Simulation summary

Formula & Space group & Method & Result \\
\hline
BiGaO$_3$ & Pmc2$_1$ & DFT-r2SCAN & formation energy -1.66 eV/atom \\
BaLaO$_2$I & P2$_1$/m & r²SCAN+rVV10 & energy offset between the first and second valence bands 0.05 eV \\
MgPdInSn & P3m1 & DFT-r2SCAN & ω$_p$ 5.62 eV; rms Fermi velocity ⟨v_F²⟩^(1/2) 9.17 ×10⁵ m/s; figure of merit ρ$_{0λ}$ 14.6 ×10⁻¹⁶ Ω m²; lowest free-carrier plasma energy 4.95 eV; maximum plasma energy ħω_p 5.93 eV; best-axis ρλ 13.3 ×10⁻¹⁶ Ω m² \\
Pd$_4$Au$_4$In & I4/mmm & DFT-r2SCAN & theoretical band gap with SOC 0.00 eV \\